Simulation summary

crystal & space group & system & expt. & theory & remark & formation energy per atom [eV atom⁻¹] \\
\hline
CdSnSi2O6 & No. 148 & - & - & r2SCAN+rVV10 & - & -2.24 \\
Nb2MoNi & No. 225 & - & - & PET-OMat-S (machine-learned potential) & - & -0.01 \\
MgCu3S3Te & P3m1 & - & - & DFT (PBEsol) & - & -0.40 \\
InGa2Al4P7 & No. 44 & - & - & MS-B86bl & doubtful: it includes the strain energy of another functional's geometry & -0.52 \\
ScZrN2 & No. 123 & - & - & WC & doubtful: it includes the strain energy of another functional's geometry & -2.29 \\
Zr4NiPd3P4 & No. 42 & - & - & SOGGA11 & doubtful: it includes the strain energy of another functional's geometry & -0.70 \\
Cd2Mg4Se3Te3 & No. 156 & - & - & DFT-LDA & doubtful: it includes the strain energy of another functional's geometry & -0.82 \\
Au2ZnSiSeTe3 & No. 1 & - & - & DFT-LDA & doubtful: it includes the strain energy of another functional's geometry & -0.02 \\
InAsO4 & No. 14 & - & InAsO4 (phase not stated): formation enthalpy -1.69 eV/atom (298 K) & DFT-LDA & doubtful: it includes the strain energy of another functional's geometry & -1.64 \\
C2H4P4 & No. 9 & - & - & TM & doubtful: it includes the strain energy of another functional's geometry & 0.12 \\
Na2LiPSe4 & I-4 & - & - & WC & - & -0.74 \\
NaLa2TlSe3S & P1 & - & - & PET-MAD-S 1.6 (machine-learned potential) & - & -1.87 \\
MgPb3S4 & No. 12 & - & - & DFT (PBEsol) & - & -0.75 \\
Ag8Al3Ga3 & No. 6 & ordered Pm structure with 58% unlike-atom pairs & - & r2SCAN meta-GGA & - & 0.01 \\
W4Ru3Co & I4/mmm & - & - & SevenNet-0 (machine-learned potential) & - & -0.08 \\
NiPd5C2 & No. 5 & - & - & DFT (PBEsol) & - & 0.14 \\